DFT results

We ran r2SCAN meta-GGA on the (110) surface plane of AuPdV (space group #107) (3.9 Å slab) (remark: doubtful) and found that its largest local magnetic moment (spin contribution) is 2.390 μ_B.